First-principles data

Compound & Space group & System & Method & Remark & Result \\
\hline
Pd₃Ni₂ & C2/c, monoclinic & - & HSE06 hybrid DFT & doubtful: it includes the strain energy of another functional's geometry & ΔHf -0.22 eV/atom \\
TaPd₆Bi & P4/mmm, tetragonal & neutral palladium vacancy (V_Pd) (next to 8 Pd and 4 Ta), calculated in a cell of 32 atoms & DFT (PBEsol) & - & electronic density of states near the Fermi level (within about 0.4 eV) 0.554 states/eV per atom \\
CuPS(010) surface & Pnma, orthorhombic & film thickness 8.8 Å & r²SCAN+rVV10 & - & electron work function 5.15 eV \\
Ca5Pd4Ag & P4/mmm & (110) surface, 7.4 Å film & DFT-LDA & - & electron work function 3.43 eV \\
TaNb₂MoGe₈ & Pm, monoclinic & neutral tantalum self-interstitial (Taᵢ), calculated in a cell of 24 atoms & r²SCAN+SOC & - & electronic density of states near the Fermi level (within about 0.4 eV) 0.224 states/eV per atom \\
Hf₂Ta₂C₃(001) surface & C2/m, monoclinic & film thickness 15.9 Å & SCAN+rVV10 & doubtful: it includes the strain energy of another functional's geometry & surface energy σ 2.73 J/m² \\
Rb₂MnHgCl₆ & R3̄, rhombohedral & neutral chlorine vacancy (V_Cl), calculated in a cell of 30 atoms & DFT-LDA & not the ground state & net spin magnetization integrated over the cell 14 μB; maximum atom-resolved spin moment 4.653 μB \\
V2Sn & I4/mmm & (101) surface, 6.1 Å film & HSE12 & - & calculated band-gap energy 0.00 eV \\
BaHfP2 & R-3m & (11-20) surface, 7.8 Å film & HSE06 hybrid DFT & - & conduction band minimum below the vacuum level 2.74 eV \\
Pb₆Se₅Te(010) surface & C2/m, monoclinic & film thickness 13.1 Å & HSE06 hybrid DFT & - & conduction band minimum below the vacuum level 3.46 eV \\
NbNiSi2 & P4/nmm & (100) surface, 7.1 Å film & DFT (PBEsol) & - & surface energy σ 2.50 J/m² \\
Ca₃Mg₂In₃(100) surface & Immm, orthorhombic & film thickness 11.7 Å & DFT (PBEsol) & - & electron work function 3.54 eV \\
Cd₂ZnSeTe₂(100) surface & I4̄m2, tetragonal & film thickness 4.4 Å & DFT (PBEsol) & - & ionisation energy 5.34 eV \\
Nb₃MoRu₂(010) surface & Cmmm, orthorhombic & film thickness 13.4 Å & r2SCAN meta-GGA & - & electronic density of states near the Fermi level (within about 0.2 eV) 0.725 states/eV per atom \\
K₂TeBr₆ & P2₁/c, monoclinic & bromine-site sulfur (S_Br) (site 2 of 3), 1 in every 24 substituted & r²SCAN+D4 & doubtful: it includes the strain energy of another functional's geometry & substitution energy E_sub 2.18 eV \\
Cs2TlVSe4 & I-42m & (100) surface, 12.7 Å film & HSE06 hybrid DFT & - & ionisation energy 5.67 eV \\
CaAu₃Zn₃(0001) surface & P6₃/m, hexagonal & film thickness 6.3 Å & HSE12 & doubtful & electronic density of states near the Fermi level (within about 0.2 eV) 0.280 states/eV per atom \\
Nb2MoGa2 & P4/mbm & (100) surface, 6.7 Å film & HISS & - & calculated band-gap energy 0.00 eV \\
Sc₃In₃Ga₂N₈ & C2/m, monoclinic & neutral antisite gallium on the indium sublattice (Ga_In) (site 2 of 2), calculated in a cell of 48 atoms & DFT (PBEsol) & - & calculated widest DOS gap near the Fermi level EF 1.311 eV; calculated energy separation between the highest filled and lowest empty states 1.311 eV \\
Ir₃RuO₈ & Immm, orthorhombic & - & MACE-MPA-0 (machine-learned potential) & - & bulk elastic modulus 256 GPa \\
Ca₅Ag₂Al & Fmmm, orthorhombic & neutral aluminum vacancy (V_Al), 32-atom supercell, referenced to the pure elements & r2SCAN meta-GGA & - & defect formation enthalpy ΔHf 1.13 eV \\
ScTa4Fe5 & P4/mmm & (101) surface, 8.9 Å film & r2SCAN meta-GGA & doubtful & surface energy σ 2.78 J/m² \\
La₁₂Ag₂AuZn₆Al₃ & C2/m, monoclinic & - & r2SCAN meta-GGA & - & electronic density of states near the Fermi level (within about 0.4 eV) 0.860 states/eV per atom; excess enthalpy over a mechanical mixture of C2/m La₄AgZn₂Al and C2/m La₄AuZn₂Al -1.114 meV/atom \\
Fe₂Co₃Si₃ & Amm2, orthorhombic & - & HSE06 hybrid DFT & doubtful: it includes the strain energy of another functional's geometry & ΔHf -0.16 eV/atom \\
HfTaNbC₃ & P3m1, trigonal & neutral tantalum vacancy (V_Ta) (site 1 of 2), calculated in a cell of 48 atoms & r2SCAN meta-GGA & - & electronic density of states near the Fermi level (within about 0.4 eV) 0.360 states/eV per atom \\
Li₂H₆PtO₆ & P3̄, trigonal & freestanding sheet, 2L & HSEsol & - & calculated band-gap energy 4.76 eV \\
Ga₃B₂As₅ & Imm2, orthorhombic & neutral arsenic vacancy (V_As) (next to 2 B and 2 Ga), calculated in a cell of 50 atoms & r2SCAN meta-GGA & - & mean outward NN displacement Δr around the defect 0.008 Å; max. displacement of host atoms 0.572 Å \\
RhPt₄Al₅(101) surface & P4/m, tetragonal & film thickness 8.5 Å & HISS & - & electron work function 4.52 eV \\
Ca₄Pt₂Pd & - & slab model of the (0001) surface, thickness t ≈ 8 Å (ordered-cell indices) & DFT-LDA & - & electronic density of states near the Fermi level (within about 0.2 eV) 0.337 states/eV per atom \\
TaMoB(001) surface & Cmcm, orthorhombic & film thickness 6.3 Å & HSE06 hybrid DFT & - & electronic density of states near the Fermi level (within about 0.2 eV) 0.369 states/eV per atom \\
Sc₆Ge₂PTe₃ & C2/m, monoclinic & - & r2SCAN meta-GGA & - & ΔHf -1.34 eV/atom \\
Y2BiSbO8 & Cmmm & neutral Bi-on-Y antisite, 24-atom cell, from the pure elements & DFT-LDA & - & defect formation enthalpy ΔHf 7.05 eV \\